{"formula": "wurtzite GaN", "case": "Ti interstitial, charge +1, spin 3/2, about C3v symmetry, nucleus: Ga with 4 N at 1.92 to 1.95 Å, 4.08 Å from the atom with the most spin, mean of 3 alike", "xc": "HSE", "remark": "the ground state is unsure", "e²qQ/h for ⁶⁹Ga [MHz]": 2.41, "EFG asymmetry (V_xx − V_yy)/V_zz": 0.63, "N↑ − N↓ in the atom's Voronoi cell [electrons]": 0.008, "s-projected spin magnetization within the atom's PAW sphere [electrons]": -0.001, "spin-up minus spin-down p occupation in the atom's PAW sphere [electrons]": -0.001, "N_d↑ − N_d↓ in the atom's PAW sphere [electrons]": 0.004}
{"formula": "β-Ga2O3", "sg": "C2/m", "case": "Cr on Ga's site, charge 0, spin 3/2, on the Ga site with 6 O at a mean 2.00 Å, about Cs symmetry, nucleus: Ga with 4 O at 1.83 to 1.87 Å, 3.35 Å from the atom with the most spin, mean of 2 alike", "xc": "r2SCAN on HSE06 geometries", "e²qQ/h for ⁶⁹Ga [MHz]": 14.8, "N↑ − N↓ in the atom's Voronoi cell [electrons]": 0.004}
{"formula": "GaInO4Zn", "sg": "#10", "case": "Rh at the Ga position, Ga and Zn ordered in rows, charge +1, spin 1/2, about Cs symmetry, nucleus: Ga with 4 O at 1.88 to 1.91 Å, 3.15 Å from the atom with the most spin", "xc": "PBEsol on HSE06 geometries", "remark": "the sign means little, as η is near 1", "e²qQ/h for ⁶⁹Ga [MHz]": 8.56}